Calculated properties

Compound	Symmetry	Case	Method	Work function [eV]
hexagonal ZrAuIn	No. 186	(11$\bar{2}$0) facet, film 9.1 angstroms in thickness	TM	4.41
tetragonal Ru$_2$ZnO$_6$	No. 136	(1 0 0) facet, film 9.1 angstroms in thickness	r²SCAN	6.40